First-principles data

| compound | space group | system | functional | remark | result |
|---|---|---|---|---|---|
| cubic nickel aluminum silicide Ni2AlSi | Fm-3m | - | DFT-PBEsol | - | elastic constant C44 102.8 GPa; Poisson's ratio (Hill average) 0.357; longitudinal speed of sound in a polycrystal 6.609 km/s; transverse speed of sound in a polycrystal 3.118 km/s; elastic Debye temperature 467.3 K |
| Zr2CO | P4/mmm | - | DFT (LDA) | - | volume 11.9 Å³ per atom |
| Ti3Ir2Pt | P4/mmm | -1.2% biaxial strain in the (001) plane | DFT (LDA) | - | volume 14.3 Å³ per atom |
| eta-AuSn4 | Ccce | +1.6% [001] uniaxial strain | DFT-HSE06 | - | theoretical band gap 0.00 eV |
| L12 NbRh3 | - | (110)-plane biaxial strain: +1.5% | DFT-PBEsol | - | lowest optical phonon at the zone centre (negative if imaginary) 133.4 cm⁻¹ |
| Sr2AgAl | P4/mmm | - | DFT-HSE06 | - | mean Fermi velocity 4.510 10⁵ m/s |
| rhombohedral LuH2Br | R-3m | - | DFT (LDA) | - | formation energy -1.29 eV per atom |
| orthorhombic ordered Ga0.5Al0.5Sb | Pmm2 | - | DD-r²SCANH | - | theoretical smallest direct gap 1.352 eV |
| alpha-N | Pa-3 | - | vdW-DF-cx | doubtful: the result may have an error that comes from the set-up or the analysis | lowest optical phonon at the zone centre (negative if imaginary) 43.60 cm⁻¹ |
| orthorhombic ordered CdS0.25Se0.25Te0.5 | Amm2 | - | PET-OMAD-S (machine-learned potential) | - | shear modulus (Hill average) 14.23 GPa; Young's modulus (Hill average) 38.77 GPa; highest zone-centre vibration of the computed cell 244.4 cm⁻¹; Poisson's ratio (Hill average) 0.362; longitudinal speed of sound in a polycrystal 3.425 km/s; transverse speed of sound in a polycrystal 1.591 km/s |
| Ba2RuZnO6 | Fm-3m | - | DFT-HSE06 | not the ground state | largest spin moment on one atom 1.139 μB |
| trigonal ordered Ga2.5Al0.5N2P | P3m1 | - | DFT-r2SCAN | - | lattice constant a 3.381 Å; lattice constant c 16.85 Å; density 4.913 g/cm³; mean distance to the nearest neighbour 2.014 Å |
| cubic TaV intermetallic | Pm-3m | superlattice with a 1 + 1 repeat | GW (G₀W₀@PBEsol) | - | theoretical band gap 0.00 eV |
| Li2InRhO4 | P2/m | - | DFT-r2SCAN | - | lowest optical phonon at the zone centre (negative if imaginary) 30.43 cm⁻¹; mean electronic relative permittivity 4.833; long-wavelength refractive index (mean over directions) 2.198 |
| YScCS | P-3m1 | - | DFT-PBEsol | - | density 4.422 g/cm³; mean distance to the nearest neighbour 2.474 Å; lattice constant a 3.542 Å; lattice constant c 12.30 Å; mean distance from the S site to its 6 nearest neighbours 2.724 Å |
| tetragonal mercury tin nitride HgSnN2 | I-42d | - | DFT-PBEsol | - | volume 16.0 Å³ per atom |